formula	case	theory	remark	infrared intensity (per cell, field normal to the surface) [km/mol]
α-cristobalite SiO2(101) surface with 4.9 single silanol groups per nm²	band of the O-H stretch of weakly hydrogen-bonded OH bonded to Si (mixed with the O-H stretch of weakly hydrogen-bonded OH bonded to Hf and Si; one mode per cell) at the reacting site after the step O-HfBr3* + H → O-HfBr2* + HBr (earlier: HfBr4 binds at O-H and loses Br as HBr), in-plane cell area of 1.6 nm²	r2SCAN+rVV10	not checked against measurements; the product may have lower forms	91